{"formula": "beta-PbO", "case": "Ag replacing Pb (Ag_Pb)", "xc": "r²SCAN+rVV10, against HSE06's band edges", "donor ionization energy [eV]": 2.12, "acceptor ionization energy [eV]": 0.99, "depth of the defect's deepest level from the nearer band edge [eV]": 0.99, "defect-related photoluminescence (PL) peak energy [eV]": 1.02, "defect capture barrier Eb (classical) [eV]": 0.28}
{"formula": "ZrSnO4", "sg": "Cmmm, no. 65", "case": "Te replacing Sn (Te_Sn)", "xc": "r²SCAN, against HSE06's band edges", "donor ionization energy [eV]": 1.32, "depth of the defect's deepest level from the nearer band edge [eV]": 1.32}
{"formula": "Ca2ZrO4", "sg": "Pbam, no. 55", "case": "Cu at an interstitial site (Cu_i)", "xc": "r²SCAN, against HSE06's band edges", "donor ionization energy [eV]": 1.05, "depth of the defect's deepest level from the nearer band edge [eV]": 1.65, "acceptor ionization energy [eV]": 4.42}
{"formula": "Cu2GeO3", "sg": "Cc", "case": "Rh on Ge's site", "xc": "r²SCAN, against HSE06's band edges", "donor ionization energy [eV]": 0.93, "acceptor ionization energy [eV]": 1.35, "depth of the defect's deepest level from the nearer band edge [eV]": 0.62, "defect-related photoluminescence (PL) peak energy [eV]": 1.06, "defect capture barrier Eb (classical) [eV]": 0.96}
{"formula": "GaO", "sg": "Imm2, no. 44", "case": "Ga self-interstitial (Ga_i)", "xc": "r²SCAN, against HSE06's band edges", "donor ionization energy [eV]": 0.30, "depth of the defect's deepest level from the nearer band edge [eV]": 0.30}
{"formula": "monoclinic La2Ti2O7", "case": "Ru replacing Ti (Ru_Ti)", "xc": "r²SCAN, against HSE06's band edges", "donor ionization energy [eV]": 1.98, "acceptor ionization energy [eV]": 3.00, "depth of the defect's deepest level from the nearer band edge [eV]": 1.98}
{"formula": "Ag4CdGe2S7", "sg": "Cc, no. 9", "case": "Li at an interstitial site (Li_i)", "xc": "r²SCAN, against HSE06's band edges", "donor ionization energy [eV]": 0.06, "acceptor ionization energy [eV]": 1.82, "depth of the defect's deepest level from the nearer band edge [eV]": 0.06}
{"formula": "BaZn2O3", "sg": "Immm, no. 71", "case": "Mn at an interstitial site (Mn_i)", "xc": "r²SCAN, against HSE06's band edges", "donor ionization energy [eV]": 0.20, "depth of the defect's deepest level from the nearer band edge [eV]": 1.50}
{"formula": "LaBiO3", "sg": "R3c", "case": "Fe on Bi's site", "xc": "r²SCAN, against HSE06's band edges", "donor ionization energy [eV]": 3.18, "acceptor ionization energy [eV]": 2.52, "depth of the defect's deepest level from the nearer band edge [eV]": 1.87}
{"formula": "As2O5", "sg": "P212121", "case": "F on O's site", "xc": "r²SCAN, against HSE06's band edges", "donor ionization energy [eV]": 0.66, "depth of the defect's deepest level from the nearer band edge [eV]": 0.66}
{"formula": "Ca2SnO4", "sg": "Pbam, no. 55", "case": "Sr replacing Ca (Sr_Ca)", "xc": "r²SCAN, against HSE06's band edges", "donor ionization energy [eV]": 3.84, "depth of the defect's deepest level from the nearer band edge [eV]": 0.65}
{"formula": "CdZn4Te4Se", "sg": "Imm2, no. 44", "case": "In replacing Cd (In_Cd)", "xc": "r²SCAN+rVV10, against HSE06's band edges", "donor ionization energy [eV]": 0.38, "depth of the defect's deepest level from the nearer band edge [eV]": 0.38}
{"formula": "Rb2US4", "sg": "I4/mmm", "case": "interstitial Na", "xc": "r²SCAN+rVV10, against HSE06's band edges", "donor ionization energy [eV]": 0.06, "depth of the defect's deepest level from the nearer band edge [eV]": 0.06}
{"formula": "hexagonal BaAl2O4", "sg": "P6_3, no. 173", "case": "Be at an interstitial site (Be_i)", "xc": "r²SCAN, against HSE06's band edges", "donor ionization energy [eV]": 0.66, "depth of the defect's deepest level from the nearer band edge [eV]": 0.66}
{"formula": "In2AlP3", "sg": "I-4m2", "case": "Pd on In's site", "xc": "r²SCAN, against HSE06's band edges", "donor ionization energy [eV]": 1.62, "acceptor ionization energy [eV]": 0.88, "depth of the defect's deepest level from the nearer band edge [eV]": 0.88}
{"formula": "tetradymite-type Bi2Te2Se", "sg": "R-3m", "case": "interstitial Cu", "xc": "a hydrogen-like model (on r²SCAN+rVV10's band mass)", "remark": "a hydrogen-like estimate", "donor ionization energy [eV]": 0.00, "depth of the defect's deepest level from the nearer band edge [eV]": 0.00}
{"formula": "Zn2TiO4", "sg": "Imma, no. 74", "case": "Cl at an interstitial site (Cl_i)", "xc": "r²SCAN, against HSE06's band edges", "donor ionization energy [eV]": 1.45, "acceptor ionization energy [eV]": 1.71, "depth of the defect's deepest level from the nearer band edge [eV]": 1.45}
{"formula": "scheelite-type ScVO4", "sg": "I4_1/a, no. 88", "case": "Zr replacing vanadium (Zr_V)", "xc": "r²SCAN, against HSE06's band edges", "donor ionization energy [eV]": 3.22, "acceptor ionization energy [eV]": 0.86, "depth of the defect's deepest level from the nearer band edge [eV]": 0.86}
{"formula": "β-TaON", "case": "F at an interstitial site (F_i)", "xc": "r²SCAN, against HSE06's band edges", "donor ionization energy [eV]": 1.75, "acceptor ionization energy [eV]": 1.37, "depth of the defect's deepest level from the nearer band edge [eV]": 1.37}
{"formula": "Ca3Mg2Cu2P4", "sg": "P-3m1, no. 164", "case": "Na at an interstitial site (Na_i)", "xc": "a hydrogen-like model (on r²SCAN's band mass)", "remark": "a hydrogen-like estimate", "donor ionization energy [eV]": 0.03, "depth of the defect's deepest level from the nearer band edge [eV]": 0.03}
{"formula": "α-TeO2", "case": "Y replacing Te (Y_Te)", "xc": "r²SCAN, against HSE06's band edges", "donor ionization energy [eV]": 3.28, "acceptor ionization energy [eV]": 0.88, "depth of the defect's deepest level from the nearer band edge [eV]": 0.88, "defect-related photoluminescence (PL) peak energy [eV]": 2.47, "defect capture barrier Eb (classical) [eV]": 1.71}
{"formula": "verbeekite (PdSe2)", "case": "Ni at an interstitial site (Ni_i)", "xc": "r²SCAN, against HSE06's band edges", "donor ionization energy [eV]": 0.18, "depth of the defect's deepest level from the nearer band edge [eV]": 0.18}
{"formula": "Na3Ca3AlP4", "sg": "P63mc", "case": "Ni on Al's site", "xc": "r²SCAN, against HSE06's band edges", "donor ionization energy [eV]": 1.60, "acceptor ionization energy [eV]": 1.07, "depth of the defect's deepest level from the nearer band edge [eV]": 0.84}
{"formula": "Bi14O20(SO4)", "sg": "Cm, no. 8", "case": "Mg replacing Bi (Mg_Bi)", "xc": "r²SCAN, against HSE06's band edges", "donor ionization energy [eV]": 2.94, "acceptor ionization energy [eV]": 1.00, "depth of the defect's deepest level from the nearer band edge [eV]": 1.00}
{"formula": "Hf2ON2", "sg": "P1", "case": "interstitial Zn", "xc": "r²SCAN, against HSE06's band edges", "donor ionization energy [eV]": 0.37, "depth of the defect's deepest level from the nearer band edge [eV]": 0.37}
{"formula": "PtSi64", "sg": "R-3m, no. 166", "case": "H at an interstitial site (H_i)", "xc": "r²SCAN, against HSE06's band edges", "donor ionization energy [eV]": 0.19, "depth of the defect's deepest level from the nearer band edge [eV]": 0.19, "acceptor ionization energy [eV]": 0.65, "formation energy of H_i⁺ at the VBM [eV]": 0.95}
{"formula": "beta-Ga2O3", "case": "Cl at an interstitial site (Cl_i)", "xc": "r²SCAN, against HSE06's band edges", "donor ionization energy [eV]": 1.39, "acceptor ionization energy [eV]": 2.78, "depth of the defect's deepest level from the nearer band edge [eV]": 1.39}
{"formula": "Cd2ZnS3", "sg": "Imm2", "case": "Li on Cd's site", "xc": "r²SCAN, against HSE06's band edges", "donor ionization energy [eV]": 2.09, "acceptor ionization energy [eV]": 0.27, "depth of the defect's deepest level from the nearer band edge [eV]": 0.27}
{"formula": "Hf3TiO8", "sg": "I-42m, no. 121", "case": "In replacing Hf (In_Hf)", "xc": "r²SCAN, against HSE06's band edges", "donor ionization energy [eV]": 4.15, "acceptor ionization energy [eV]": 1.01, "depth of the defect's deepest level from the nearer band edge [eV]": 1.01, "defect-related photoluminescence (PL) peak energy [eV]": 2.66, "defect capture barrier Eb (classical) [eV]": 1.04}
{"formula": "ZrTaN3", "sg": "Pnma, no. 62", "case": "As replacing Zr (As_Zr)", "xc": "r²SCAN, against HSE06's band edges", "donor ionization energy [eV]": 0.09, "acceptor ionization energy [eV]": 0.38, "depth of the defect's deepest level from the nearer band edge [eV]": 0.09}
{"formula": "Bi3O2S3", "sg": "I4/mmm, no. 139", "case": "C at an interstitial site (C_i)", "xc": "a hydrogen-like model (on r²SCAN+rVV10's band mass)", "remark": "a hydrogen-like estimate", "donor ionization energy [eV]": 0.00}
{"formula": "MgHgSi2As4", "sg": "I-4, no. 82", "case": "Cu replacing Mg (Cu_Mg)", "xc": "r²SCAN, against HSE06's band edges", "donor ionization energy [eV]": 1.36, "acceptor ionization energy [eV]": 0.49, "depth of the defect's deepest level from the nearer band edge [eV]": 0.49, "defect-related photoluminescence (PL) peak energy [eV]": 0.90, "defect capture barrier Eb (classical) [eV]": 2.10}